Computed values

* Mn2TiS4 in C2/m: r²SCAN (remark: may be too low, without LO-TO splitting) maximum phonon wavenumber 369 cm-1
* HfB2O5 in P2_1/c, p-type carriers: HSE06+SOC Seebeck coefficient S at T = 900 K and doping concentration 1e+18 cm⁻³ 855 μV/K, Seebeck coefficient S at T = 900 K and doping concentration 1e+19 cm⁻³ 657 μV/K, Seebeck coefficient S at T = 900 K and doping concentration 1e+20 cm⁻³ 459 μV/K, Seebeck coefficient S at T = 900 K and doping concentration 1e+21 cm⁻³ 262 μV/K